Calculated properties

crystal  space group  system  experimental value  method  remark  result
In<sub>8</sub>P<sub>5</sub>As<sub>3</sub>  Pm  -  -  GFN1-xTB (tight binding)  -  volume per atom 27.1 Å3/atom
Mg<sub>2</sub>SnSiO<sub>6</sub>  R3  +3.6% axial strain along [0001] at fixed cross-section  -  r²SCAN  -  strain energy E<sub>s</sub> 10.81 meV/atom; uniaxial tensile stress (negative in compression) 9.387 GPa
PZT 50/50  P4mm  +1.6% (001) biaxial strain  -  GGA-PBEsol  -  hole eff. mass (directional harmonic avg.) 0.536 m₀; strain energy E<sub>s</sub> 3.853 meV/atom; mean in-plane stress (negative in compression) 3.044 GPa
NaO4I  I41/a  +2.4% uniaxial strain along [110], other dimensions held  -  HSE06@PBE  -  calculated electronic band gap 3.99 eV
wurtzite aluminium phosphide  -  -  AlP (cubic, F-43m): density 2.4 g/cm³ (300 K)  r²SCAN  -  cell parameter a 3.862 Å; unit cell dimension c 6.346 Å; density ρ 2.348 g/cm^3; mean NN distance 2.367 Å
Mo<sub>6</sub>PbS<sub>8</sub>  R-3  -  -  LDA  -  enthalpy of formation -0.93 eV/atom
SnGe<sub>3</sub>Si<sub>2</sub>N<sub>8</sub>  Pm  -  -  GGA-PBE  doubtful  enthalpy of formation -0.29 eV/atom
InGaAlAs<sub>3</sub>  Cm  -  -  PET-OMat-S+D3(BJ) (machine-learned potential)  -  bulk modulus 63 GPa
HfZrSe<sub>2</sub>Te<sub>2</sub>  -  sheet  -  GGA-PBE  doubtful  work function φ 4.78 eV
SnSi<sub>3</sub>CGe<sub>3</sub>  Cm  +2.4% axial strain in the [001] direction  -  PET-MAD-S 1.6 (machine-learned potential)  -  strain energy E<sub>s</sub> 5.126 meV/atom; uniaxial tensile stress (negative in compression) 3.438 GPa
rutile SnO2  P42/mnm  -3% uniaxial strain along [001]  -  PET-OMat-S (machine-learned potential)  -  strain energy E<sub>s</sub> 10.66 meV/atom; uniaxial tensile stress (negative in compression) -9.087 GPa
TiRuIrAl  P4mm  +2.4% (110) biaxial strain  -  r²SCAN  without LO-TO splitting  highest phonon wavenumber at q = 0 (without LO–TO splitting) 387 cm^-1
Y3Ni13B2  P6/mmm  +1.5% biaxial strain in the (0001) plane  -  LDA (VWN)  -  density of states within about 0.4 eV of the Fermi energy 0.809 states/eV per atom; maximum local spin moment 0.000 Bohr magnetons
ZrCo<sub>6</sub>Ge<sub>3</sub>Si<sub>3</sub>  P-6m2  under biaxial strain of +2.4% in the (0001) plane, other dimensions fixed  -  GGA-PBEsol  -  strain energy E<sub>s</sub> 18.19 meV/atom; mean in-plane stress (negative in compression) 9.434 GPa
2H-YCuO2  P63/mmc  at 9 GPa  -  GGA-PBE  without LO-TO splitting  highest phonon wavenumber at q = 0 (without LO–TO splitting) 758 cm^-1
W2SSe3  -  sheet  -  LDA  doubtful  ionization potential 5.64 eV